{"compound": "PdGaSn", "space_group": "F-43m", "method": "r²SCAN", "interband ε_2 at 3 eV": 8.6, "interband ε_2 at 5 eV": 5.1}
{"compound": "Nb4WIr5", "space_group": "P4/mmm", "method": "r²SCAN", "interband ε_2 at 3 eV": 26, "interband ε_2 at 5 eV": 14}